Computed values

ZnSiN2 [R-3m]; GGA-PBE; elastic constant C13: 87.13 GPa; elastic constant C33: 465.4 GPa; elastic constant C44: 52.88 GPa; ν (Hill average): 0.291; polycrystalline longitudinal sound velocity: 8.134 km/s; transverse sound velocity v_t of the polycrystalline aggregate: 4.415 km/s
TaSi [I41md]; GGA-PBE; elastic constant C13: 127.4 GPa; elastic constant C33: 214.3 GPa; elastic constant C44: 31.26 GPa; ν (Hill average): 0.378; polycrystalline longitudinal sound velocity: 4.748 km/s; transverse sound velocity v_t of the polycrystalline aggregate: 2.105 km/s
Al5P3As2 [R3m]; GGA-PBE; elastic constant C13: 38.22 GPa; elastic constant C33: 152.0 GPa; elastic constant C44: 38.76 GPa
MgCd₂ZnO₄ [P3m1, No. 156]; GGA-PBEsol; elastic constant C13: 92.55 GPa; elastic constant C33: 194.7 GPa; elastic constant C44: 21.19 GPa; ν (Hill average): 0.390; polycrystalline longitudinal sound velocity: 5.123 km/s; transverse sound velocity v_t of the polycrystalline aggregate: 2.174 km/s
Pb₂HfTiO₆ [P4mm, No. 99]; PBEsol+U; elastic constant C13: 87.02 GPa; elastic constant C33: 136.5 GPa; elastic constant C44: 25.69 GPa; ν (Hill average): 0.334; polycrystalline longitudinal sound velocity: 4.528 km/s; transverse sound velocity v_t of the polycrystalline aggregate: 2.260 km/s
ZnGeN₂ [R3̄m, No. 166]; DFT-LDA; elastic constant C13: 95.98 GPa; elastic constant C33: 446.7 GPa; elastic constant C44: 55.55 GPa; ν (Hill average): 0.296; polycrystalline longitudinal sound velocity: 7.006 km/s; transverse sound velocity v_t of the polycrystalline aggregate: 3.774 km/s
Mg2GeO4 [P-3m1]; GGA-PBEsol; elastic constant C13: 60.52 GPa; elastic constant C33: 321.6 GPa; elastic constant C44: 62.83 GPa
BaLiTeF [P4/nmm]; PBE+D3(BJ); elastic constant C13: 32.39 GPa; elastic constant C33: 48.46 GPa; elastic constant C44: 34.19 GPa; ν (Hill average): 0.252; polycrystalline longitudinal sound velocity: 3.898 km/s; transverse sound velocity v_t of the polycrystalline aggregate: 2.244 km/s
Al₃P₂As [I4̄m2, No. 119]; rev-vdW-DF2; elastic constant C13: 57.60 GPa; elastic constant C33: 117.6 GPa; elastic constant C44: 57.93 GPa; ν (Hill average): 0.259; estimated Vickers hardness (empirical correlation): 6.752 GPa; polycrystalline longitudinal sound velocity: 7.014 km/s
LiRuN [P6₃mc, No. 186]; GGA-PBEsol; elastic constant C13: 38.48 GPa; elastic constant C33: 86.80 GPa; elastic constant C44: 22.14 GPa; ν (Hill average): 0.354; polycrystalline longitudinal sound velocity: 5.293 km/s; transverse sound velocity v_t of the polycrystalline aggregate: 2.519 km/s
ScGa₂AlO₆ [R3, No. 146]; GGA-PBEsol; elastic constant C13: 121.5 GPa; elastic constant C33: 312.8 GPa; elastic constant C44: 88.95 GPa; ν (Hill average): 0.302; polycrystalline longitudinal sound velocity: 8.050 km/s; transverse sound velocity v_t of the polycrystalline aggregate: 4.289 km/s
YHfC₂ [R3̄m, No. 166]; GGA-PBEsol; elastic constant C13: 115.1 GPa; elastic constant C33: 327.0 GPa; elastic constant C44: 131.9 GPa; ν (Hill average): 0.238; polycrystalline longitudinal sound velocity: 6.214 km/s; transverse sound velocity v_t of the polycrystalline aggregate: 3.645 km/s
WMoS₂Se₂ [P6̄m2, No. 187]; GFN1-xTB (tight binding); elastic constant C13: 11.99 GPa; elastic constant C33: 78.56 GPa; elastic constant C44: 9.44 GPa; ν (Hill average): 0.266
Al4Se3S [P3m1]; DFT-LDA; elastic constant C13: 9.95 GPa; elastic constant C33: 35.00 GPa; elastic constant C44: 7.67 GPa
Mg2CdZnO4 [P3m1]; GGA-PBEsol; elastic constant C13: 92.33 GPa; elastic constant C33: 188.0 GPa; elastic constant C44: 29.97 GPa
Hf2CN [P4/mmm], on the lattice of Ti2CN; GGA-PBE; elastic constant C13: 210.3 GPa; elastic constant C33: 1215 GPa; elastic constant C44: 209.3 GPa
Pb₄Al₂TaNbO₁₂ [I4/mmm, No. 139]; r2SCAN+rVV10; elastic constant C13: 124.8 GPa; elastic constant C33: 310.1 GPa; elastic constant C44: 117.8 GPa
LiSbS₂ [R3̄m, No. 166]; PBE+D3; elastic constant C13: 25.38 GPa; elastic constant C33: 73.04 GPa; elastic constant C44: 27.34 GPa; ν (Hill average): 0.235; polycrystalline longitudinal sound velocity: 4.763 km/s; transverse sound velocity v_t of the polycrystalline aggregate: 2.802 km/s
InGaS₃ [R3c, No. 161]; GGA-PBEsol; elastic constant C13: 49.29 GPa; elastic constant C33: 123.1 GPa; elastic constant C44: 16.26 GPa; ν (Hill average): 0.366; polycrystalline longitudinal sound velocity: 4.951 km/s; transverse sound velocity v_t of the polycrystalline aggregate: 2.279 km/s
HfNbC2 [P4/mmm]; GGA-PBEsol; elastic constant C13: 110.1 GPa; elastic constant C33: 653.9 GPa; elastic constant C44: 181.1 GPa; ν (Hill average): 0.205; polycrystalline longitudinal sound velocity: 7.333 km/s; transverse sound velocity v_t of the polycrystalline aggregate: 4.466 km/s
MgZnSe₂ [P3m1, No. 156]; vdW-DF-cx; elastic constant C13: 35.59 GPa; elastic constant C33: 85.55 GPa; elastic constant C44: 13.13 GPa
KTlBr₂ [P3̄m1, No. 164]; GGA-PBEsol; elastic constant C13: 14.50 GPa; elastic constant C33: 31.41 GPa; elastic constant C44: 12.29 GPa; ν (Hill average): 0.328; polycrystalline longitudinal sound velocity: 2.399 km/s; transverse sound velocity v_t of the polycrystalline aggregate: 1.214 km/s
Ca₂Cl₃Br [P3m1, No. 156]; PBE+D3(BJ); elastic constant C13: 8.64 GPa; elastic constant C33: 17.68 GPa; elastic constant C44: 5.61 GPa
Al₃As₂Sb [I4̄m2, No. 119]; AM05; elastic constant C13: 47.12 GPa; elastic constant C33: 94.39 GPa; elastic constant C44: 44.76 GPa
In₂AsSb [P4̄m2, No. 115]; GGA-PBEsol (remark: doubtful); elastic constant C13: 38.48 GPa; elastic constant C33: 69.32 GPa; elastic constant C44: 28.38 GPa
ReSSe [R3m]; optB88-vdW; elastic constant C13: 32.04 GPa; elastic constant C33: 54.33 GPa; elastic constant C44: 12.71 GPa; ν (Hill average): 0.295
Sc₂PbSnO₆ [R3, No. 146]; GGA-PBEsol; elastic constant C13: 94.87 GPa; elastic constant C33: 196.6 GPa; elastic constant C44: 55.99 GPa; ν (Hill average): 0.322; polycrystalline longitudinal sound velocity: 5.878 km/s; transverse sound velocity v_t of the polycrystalline aggregate: 3.013 km/s
Al₂SeS [P6̄m2, No. 187]; PBE+D3; elastic constant C13: 12.06 GPa; elastic constant C33: 43.36 GPa; elastic constant C44: 8.98 GPa; ν (Hill average): 0.262
CsPbBrCl₂ perovskite [P4/mmm, No. 123]; GGA-PBEsol; elastic constant C13: 6.97 GPa; elastic constant C33: 54.54 GPa; elastic constant C44: 4.10 GPa; ν (Hill average): 0.322; polycrystalline longitudinal sound velocity: 2.896 km/s; transverse sound velocity v_t of the polycrystalline aggregate: 1.484 km/s
LiAlSe2 [R-3m]; optB88-vdW; elastic constant C13: 16.64 GPa; elastic constant C33: 85.07 GPa; elastic constant C44: 27.14 GPa; ν (Hill average): 0.205; polycrystalline longitudinal sound velocity: 4.939 km/s; transverse sound velocity v_t of the polycrystalline aggregate: 3.009 km/s
MoSeTe [P-6m2]; DFT-LDA; elastic constant C13: 14.69 GPa; elastic constant C33: 54.64 GPa; elastic constant C44: 23.49 GPa; ν (Hill average): 0.194
ZrSn3S8 [R-3m]; GGA-PBEsol; elastic constant C13: 20.68 GPa; elastic constant C33: 79.66 GPa; elastic constant C44: 22.29 GPa; ν (Hill average): 0.247; polycrystalline longitudinal sound velocity: 4.155 km/s; transverse sound velocity v_t of the polycrystalline aggregate: 2.407 km/s